Simulation summary

Formula & Symmetry & Functional & Remark & Result \\
\hline
Mg$_{2}$PdGa$_{2}$ intermetallic & C2/m, No. 12 & DFT (r2SCAN) & - & 400–700 nm absorption cross section per volume of a sphere in water in the small-particle limit 17 μm²/μm³; 700–1350 nm absorption cross section per volume of a sphere in water in the small-particle limit 3.4 μm²/μm³ \\
FeRh$_{2}$Zn intermetallic & Fm$\bar{3}$m, No. 225 & DFT (r2SCAN) & - & magnetic moment 1.10 Bohr magnetons per atom \\
LaCu4P2 & R-3m & DFT (r2SCAN) & - & plasma energy 3.84 eV; Fermi velocity v$_{F}$ (rms) 7.21 ×10⁵ m/s; product of electrical resistivity ρ and carrier mean free path λ 24.7 ×10⁻¹⁶ Ω m²; lowest plasma frequency ω$_{p}$ 3.46 eV; maximum plasma frequency 4.51 eV; ρ$_{0λ}$ along the best axis 18.6 ×10⁻¹⁶ Ω m² \\
Rb$_{3}$Tm$_{2}$PuS$_{6}$ (rubidium thulium plutonium sulfide) & C2/m, No. 12 & hybrid DFT (HSE06) & 4f levels left out & calculated E$_{gap}$ 2.47 eV \\